Simulation summary

* Ge(110), with one F on each top Ge atom, etch step (*Ge)(*GeF)2GeF + H2O(g) → (*Ge)(*GeF)GeF(OH) + *GeHF (H2O breaking the Ge-Ge chain bond), 1.36 nm² cell: HSE06-D3(BJ)//r2SCAN+rVV10 with a ωB97M-V cluster correction (remark: r2SCAN+rVV10 missed its lab check on barriers) reaction barrier measured from the adsorbed initial state 1.91 eV, transition state energy E$_{TS}$ referenced to the free reactants 1.41 eV, activation energy of the reverse reaction 0.95 eV
* polar orthorhombic (Pca21) Hf0.5Zr0.5O2 with uncompensated vacancies on 3.12% of the O sites, (111) film at +2% biaxial strain, one quasi-random Hf16Zr16O62 cell, uniform polarization reversal with the polar and spacer layers swapping roles: DFT (r2SCAN) (remark: not checked against measurements) energy of the switched state referenced to the as-built state, dopants staying on the same sites 12.9 meV per formula unit, spontaneous polarisation along c, taken as half the switched charge 47.0 μC/cm²